La$_{2}$GaSn$_{8}$ (P4/mmm) by r2SCAN => mean net atomic charge of La from Bader analysis 1.30 e, mean net atomic charge of Ga from Bader analysis 0.04 e, mean net atomic charge of Sn from Bader analysis -0.33 e
Ba$_{3}$Pd$_{4}$Zn$_{7}$ (C2/m) by r2SCAN => mean net atomic charge of Ba from Bader analysis 1.21 e, mean net atomic charge of Pd from Bader analysis -0.89 e, mean net atomic charge of Zn from Bader analysis -0.01 e
RbPaNpO$_{6}$ (Imma) by r2SCAN => mean net atomic charge of Rb from Bader analysis 0.94 e, mean net atomic charge of Pa from Bader analysis 3.00 e, mean net atomic charge of Np from Bader analysis 2.85 e, mean net atomic charge of O from Bader analysis -1.13 e
GaHSe (Cm) by r2SCAN+rVV10 => mean net atomic charge of Ga from Bader analysis 0.73 e, mean net atomic charge of H from Bader analysis -0.01 e, mean net atomic charge of Se from Bader analysis -0.73 e
La$_{6}$Rh$_{2}$Ir (P2$_{1}$/c) by r2SCAN => mean net atomic charge of La from Bader analysis 0.97 e, mean net atomic charge of Rh from Bader analysis -1.91 e, mean net atomic charge of Ir from Bader analysis -1.99 e
NaBaAs (P-62m) by r2SCAN+rVV10 => mean net atomic charge of Na from Bader analysis 0.77 e, mean net atomic charge of Ba from Bader analysis 1.24 e, mean net atomic charge of As from Bader analysis -2.01 e
Cu3AuAl2 (C2/m) by r2SCAN => mean net atomic charge of Cu from Bader analysis -0.39 e, mean net atomic charge of Au from Bader analysis -1.92 e, mean net atomic charge of Al from Bader analysis 1.55 e
YSc$_{2}$ (C2/m) by r2SCAN => mean net atomic charge of Y from Bader analysis 0.06 e, mean net atomic charge of Sc from Bader analysis 0.03 e
Ta2Nb4In3C3 (C2/c) by r2SCAN => mean net atomic charge of Ta from Bader analysis 1.28 e, mean net atomic charge of Nb from Bader analysis 1.21 e, mean net atomic charge of In from Bader analysis -0.52 e, mean net atomic charge of C from Bader analysis -1.94 e
tantalum pentoxide (Ta$_{2}$O$_{5}$) (C2/m) by r2SCAN => mean net atomic charge of Ta from Bader analysis 2.98 e, mean net atomic charge of O from Bader analysis -1.19 e
Cs2MoBr5Cl (Fmm2) by r2SCAN+U+rVV10 => mean net atomic charge of Cs from Bader analysis 0.86 e, mean net atomic charge of Mo from Bader analysis 1.79 e, mean net atomic charge of Br from Bader analysis -0.58 e, mean net atomic charge of Cl from Bader analysis -0.61 e
VGaAl (Cmmm) by r2SCAN => mean net atomic charge of V from Bader analysis 0.43 e, mean net atomic charge of Ga from Bader analysis -1.02 e, mean net atomic charge of Al from Bader analysis 0.59 e